First-principles data

| formula | space group | case | functional | remark | result |
|---|---|---|---|---|---|
| Cd$_{4}$Zn$_{3}$Te$_{7}$ | R3m, No. 160 | - | DFT-PBEsol | - | volume per atom 31.4 Å³/atom |
| GaY$_{2}$ScN$_{4}$ | Cm, No. 8 | - | DFT-HSE06 | - | m$_{e}$* 0.34 m_0 |
| LuAg$_{2}$In | I4/mmm, No. 139 | - | DFT-HSE06 | - | density of states within about 0.4 eV of the Fermi energy 0.277 states/eV per atom |
| NaZr$_{2}$AsTe$_{2}$ | R$\bar{3}$m, No. 166 | - | DFT (LDA) | - | heat of formation -1.14 eV/atom |
| Mg$_{2}$YZn$_{4}$ | I4/mmm, No. 139 | - | HSEsol+SOC | - | density of states within about 0.2 eV of the Fermi energy 0.312 states/eV per atom |
| ordered Al$_{0.75}$Ga$_{0.25}$O | C2, No. 5 | - | DFT-r2SCAN | doubtful | directionally averaged hole effective mass (harmonic mean) 1.154 m_0 |
| Ba$_{2}$AlNbO$_{6}$ | Fm$\bar{3}$m, No. 225 | - | DFT-r2SCAN | - | static ε$_{r}$ 27.9 |
| Sb$_{2}$S$_{2}$Te | R$\bar{3}$m, No. 166 | - | PBEsol+D3 | - | heat of formation -0.29 eV/atom |
| HfZr$_{5}$N$_{6}$ | P4/mmm, No. 123 | - | OFR2 | - | volume per atom 11.8 Å³/atom |
| Mg$_{4}$ZnCdSe$_{6}$ | C2/m, No. 12 | - | DFT-PBEsol | - | volume per atom 20.3 Å³/atom |
| Be2CdHgSe4 | I-4 | - | GLLB-SC | - | directionally averaged hole effective mass (harmonic mean) 0.457 m_0 |
| C15 NbCr$_{2}$ | - | -2.4% [110] uniaxial strain | DFT-PBEsol | without LO-TO splitting | highest optical phonon frequency at Γ 420 cm⁻¹ |
| ordered Mg$_{0.5}$Cd$_{0.5}$Te | P$\bar{4}$m2, No. 115 | +3% (001) biaxial strain, out-of-plane dimension fixed | r2SCAN+D3(BJ) | - | calculated minimum direct band gap 1.812 eV |
| Ba2ScRuO6 | Fm-3m, #225 | - | SevenNet-0 (machine-learned potential) | not the ground state; without LO-TO splitting | highest optical phonon frequency at Γ 694 cm⁻¹ |
| MnAlSn | Pnma, No. 62 | - | DFT-r2SCAN | - | heat of formation 0.23 eV/atom |
| NbRuIrCo | Pmmm, No. 47 | - | optB88-vdW | - | volume per atom 14.1 Å³/atom |